{"compound": "Si(100)-(2×1), with one OH and one H on each dimer, and every OH on the same side of the row", "system": "C atom (in C6H19AlN3; bonded to 3 H and N; C-N 1.48 Å; one of 2 alike) of reacted Al(NMe2)3 (turned into C6H19AlN3 (with H from the slab, on O)), coverage 0.85 per nm²", "method": "HSE06 ΔSCF on r²SCAN+rVV10 geometries", "remark": "not checked against measurements; the surface is metastable, as it has a lower form; other products may be lower", "C 1s binding energy shift relative to C bonded to 3 H and N in gas-phase Al(NMe2)3 [eV]": 0.14}
{"compound": "V_O near the a-ZrO₂/a-Al₂O₃ interface", "system": "at a depth of 0.9 Å in amorphous Al₂O₃ from interface 1", "method": "TASK", "remark": "one site in one model; a metastable level in HSE06; includes a wider rearrangement of the stack; the same calculation in HSE06 missed its lab check", "defect level (+1/0) above EV of a-ZrO₂ [eV]": 3.53}
{"compound": "reaction RhF6* → RhF5* + F* on Si-terminated MnP-type RhSi(011) (axes b < a < c) precovered with 3.8 N(CH3)2 per nm²", "system": "surface cell area 1.58 nm²", "method": "r²SCAN+rVV10//rev-vdW-DF2", "remark": "the same calculation in rev-vdW-DF2 missed its lab check on clean surfaces' barriers; the layer rearranges into a higher form than its reference, and a lower one may exist; the clean surface's value is doubtful", "transition-state destabilization relative to the clean surface, both energies referenced to the gas (positive = less stable) [eV]": -0.47}
{"compound": "diffusion of rhenium along the Σ3 (111)[11̄0] symmetrical tilt grain boundary in body-centered cubic molybdenum", "method": "GGA-PBEsol", "remark": "the same calculation in r2SCAN missed its lab check", "energy of substitutional Re above the most favourable Re configuration there [eV]": 0.00, "substitutional rhenium–molybdenum vacancy pair energy relative to the most stable rhenium state there [eV]": 0.92, "E(Re interstitial or interstitialcy) − E(most stable Re state there) [eV]": 1.12}
{"compound": "organosilicate glass (SiCOH) with one methyl group to three Si (modelled as Si30C10O55H30)", "system": "reaction Si-CH3 + H2S → Si-SH + CH4 of one molecule with one Si-CH3 bond, at one 1.84 Å bond picked as typical, with the attacked Si bonded to 3 O and 1 C, and the leaving C to 3 H and 1 Si at angles of 110°, 111° and 111° to the bond", "method": "r²SCAN on r²SCAN+rVV10 geometries", "remark": "the same calculation in r2SCAN+rVV10 missed its lab check on reaction energies; the glass is a bond-switching model", "overall reaction energy from the separated molecule and glass to the reacted glass and gaseous by-product (negative if exothermic) [eV]": -0.58}
{"compound": "third transition state in the aqueous cleavage of the Si-N bond of Si(NH2)2(OH)-N(SiH3)2 (a cluster model of silicon nitride) by HF with H3PO4", "system": "3 further explicit waters, etchant at 1 mol/L, its parts already together, associative path; at this point: Si-F forms and 2 H transfers", "method": "B3LYP-D4/C-PCM", "distance between the central Si and the leaving N [angstrom]": 1.744, "magnitude of the unstable-mode frequency [cm⁻¹]": 98, "Si-F distance (forming bond) [angstrom]": 2.584, "attack angle relative to the bond to the leaving group [°]": 174}
{"compound": "amorphous In-Ga-Zn oxide (In:Ga:Zn = 1:4:1)", "system": "O atom (bonded to 2 Ga and 1 Zn; 2.81 Å from the defect) at an O vacancy with one H 3.1 Å away (charge -1; as H on metal; the missing O was bonded to 3 Ga; the metals nearest to the vacant site are Ga at 1.6 Å, Ga at 2.3 Å, Ga at 2.6 Å, Ga at 3.0 Å and Zn at 3.2 Å)", "method": "HSE06 on r²SCAN geometries", "remark": "such values missed their lab check; a learned potential made the glass; it may ionize in a larger cell; metals trap two of the electrons, and in HSE06 such forms are almost never as stable as charge +1; includes a lasting rearrangement of the glass", "¹⁷O quadrupole coupling constant (C_Q) [MHz]": 5.81}
{"compound": "AlHI₂ adsorbed on Al/Cu-terminated η2-CuAl(001) (axes b < c < a)", "method": "rev-vdW-DF2", "remark": "this method missed its lab check on binding energies", "adsorption Gibbs free energy ΔG_ads(T, p) at T = 200 °C and p = 10 Pa, harmonic approximation [eV]": -0.92, "adsorption Gibbs free energy ΔG_ads(T, p) at T = 300 °C and p = 10 Pa, harmonic approximation [eV]": -0.65, "adsorption Gibbs free energy ΔG_ads(T, p) at T = 400 °C and p = 10 Pa, harmonic approximation [eV]": -0.38}
{"compound": "α-cristobalite SiO₂(101) with a single-silanol density of 4.9 nm⁻²", "system": "band of the symmetric Si-C stretch of CH3 bonded to Si (mixed with the symmetric Si-O stretch of O bonded to two Si; motion of the slab's own bonds; one mode per cell) at the reacting site after the step O-H* + SiMe3Cl → O-SiMe2Cl* + CH4, cell area 1.6 nm²", "method": "r²SCAN+rVV10", "remark": "such values missed their lab check in r2SCAN+rVV10; the product may have lower forms; less sure, as it couples to atoms that were held", "harmonic vibrational wavenumber ν̃ [cm⁻¹]": 644, "harmonic wavenumber ν̃ of the deuterated analogue (D instead of H) [cm⁻¹]": 587}
{"compound": "hydroxylated m-ZrO₂(1̄11) with 4.5 bridging OH per nm²", "system": "reaction O-H* + AlCl3 → O-AlCl2* + HCl (first ligand exchange), 1.33 nm² supercell", "method": "r²SCAN+rVV10", "remark": "this method missed its lab check on barriers; no saddle was found", "barrier height ΔE‡ referenced to the adsorbed reactant state [eV]": 1.56}
{"compound": "non-crystalline Ga₂O₃", "system": "O atom (bonded to 3 Ga; 2.28 Å from the defect) at interstitial H (charge -1; as H on metal; nearest metals Ga at 1.6 Å, Ga at 1.8 Å, Ga at 2.8 Å, Ga at 2.8 Å and Ga at 3.0 Å)", "method": "r²SCAN", "remark": "such values missed their lab check; a learned potential made the glass; usually not the lowest form at this charge; includes a lasting rearrangement of the glass", "¹⁷O quadrupole coupling constant (C_Q) [MHz]": 4.01, "EFG asymmetry parameter η": 0.27}
{"compound": "m-HfO₂(1̄11) fluorinated to 18.3 F per nm²", "system": "ligand transfer F* + In(CH3)3 → CH3* + InF(CH3)2, which hands CH3 to a top Hf atom (originally bonded to 5 F and 3 O), 1.31 nm² surface cell", "method": "rev-vdW-DF2//r²SCAN+rVV10", "remark": "r2SCAN+rVV10 missed its lab check on barriers; a barrierless path may exist; a lower path may exist; the starting site has a lower form; the surface is metastable, as it has a lower form", "intrinsic barrier from the adsorbed state [eV]": 0.51, "relative energy of the transition state, with the separated reactants as zero [eV]": 0.06, "transition-state energy relative to the adsorbed products [eV]": 0.98}
{"compound": "hydroxylated wurtzite ZnO(0001) (5.6 bridging OH/nm²)", "system": "Sn atom (in C2H7OSn; bonded to O and 2 C, and to O of the surface) of the adsorbed product of the step O-SnMe3* + H2O → O-SnMe2(OH)* + CH4 (earlier: SnMe4 binds at O-H and loses Me as CH4), surface coverage 0.92 nm⁻²", "method": "r²SCAN+rVV10", "remark": "the slab has an unscreened polarization field; the product may have lower forms", "interatomic distance between bonded Sn and O atoms [angstrom]": 2.02, "interatomic distance between bonded Sn and C atoms [angstrom]": 2.14, "length of the Sn-O bond to the substrate [angstrom]": 1.95, "height above the topmost non-hydrogen atom of the adsorbate-free surface [angstrom]": 1.7}
{"compound": "S-substituted polar orthorhombic Hf₀.₅Zr₀.₅O₂ (Pca2_1) with S on 1.56% of the anion sites", "system": "0 GPa, one Hf₁₆Zr₁₆O₆₃S quasirandom supercell, lowest of the unconstrained ferroelectric switching paths found, 32 formula units", "method": "r²SCAN+rVV10", "transition-state cell volume normalized per cation site [Å^3]": 33.72, "calculated VBM–CBM gap (at the transition state) [eV]": 3.8}
{"compound": "bare rutile GeO2(110)", "system": "etch step *GeBr2 + HBr(g) → *GeBr2-Br + H (on 1 O) (HBr splitting its H-Br bond; once the site has reacted with 2 HBr), 1.07 nm² cell", "method": "HSE06-D3(BJ)//r²SCAN+rVV10", "remark": "not checked against measurements; sensitive to the slab's thickness", "E_ads of the reactant (negative if bound) [eV]": -0.56}
{"compound": "divanadium nitride", "space_group": "P3̄1m", "system": "Oᵢ, alternative local-minimum site for O (6 V, 1 N neighbours, host N displaced off lattice), 1.89 Å from the nearest ideal V position", "method": "RPBE on rescaled r²SCAN geometries", "remark": "not checked against measurements", "energy relative to the most stable r2SCAN site (O with 6 V and 2 N neighbors) excluding zero-point energy [eV]": 0.00}